Computed values

- As segregated at the Σ7 (21-30)[0001] symmetric tilt grain boundary in hcp Ru, 1 solute atom per 0.61 nm²: RPBE (remark: the same calculation in r2SCAN missed its lab check) minimum segregation energy over all sites, relative to a substitutional site in bulk Ru (negative if bound) -1.53 eV
- germanium at the coincidence-lattice interface between Ru(0001) and the Ta-terminated (0001) face of WC-type TaN, one solute atom per 1.01 nm², with TaN strained 2.2% and 2.2% to fit a 16:13 surface-cell match at 13.9° rotation: RPBE (remark: not checked against measurements; an idealized interface, with no sites tried inside the TaN) minimum segregation energy over all sites, relative to a substitutional site in bulk Ru (negative if bound) -0.59 eV
- Ni dopant at the coincidence-matched Ru(0001)–Ti(0001) heterointerface, Ru site, d = 1.0 Å from interface, 1.01 nm²/solute atom, surface cells 16:13, twist θ = 13.9°, ε(Ti) = 2.2% and 2.2%: r2SCAN (remark: not checked against measurements; an idealized interface, with no sites tried inside the Ti) E_seg relative to a substitutional site in bulk Ru (negative if bound) -0.30 eV
- Re at the coincidence interface of Ru(0001) with bcc Ta(110), one solute atom per 0.76 nm², matched at 6:5 surface cells, rotated by 19.5°, Ta strained by 0.2% and -1.8%: PBEsol (remark: not checked against measurements; an idealized interface, with no sites tried inside the Ta) minimum segregation energy over all sites, relative to a substitutional site in bulk Ru (negative if bound) -0.06 eV
- Ru(0001)/double-layer graphene coincidence interface containing Ti, substitution on the most compressed Ru site at one solute atom per 0.82 nm², 13:16 surface-cell supercell, twisted 13.9°, graphene strained by -1% and -1%: r2SCAN+rVV10 (remark: not checked against measurements; an idealized interface, with no sites tried inside the graphene) E_seg relative to a substitutional site in bulk Ru (negative if bound) -0.75 eV
- gallium at the coincidence-lattice interface between Ru(0001) and the O-terminated (0001) face of α-quartz SiO2, substituting on the most open Ru site, one solute atom per 0.82 nm², matched at 13:4 surface cells, rotated by 13.9°, SiO2 strained by -0.9% and -0.9%: r2SCAN (remark: not checked against measurements; an idealized interface, with no sites tried inside the SiO2) E_seg relative to a substitutional site in bulk Ru (negative if bound) -1.02 eV
- fluorine at the coincidence-lattice interface between Ru(0001) and the Si-terminated (111) face of cubic 3C-SiC, most stable interstitial site, one solute atom per 0.76 nm², matched at 4:3 surface cells, rotated by 30°, SiC strained by 1.4% and 1.4%: r2SCAN (remark: not checked against measurements; an idealized interface, with no sites tried inside the SiC) E_seg relative to a substitutional site in bulk Ru (negative if bound) -2.11 eV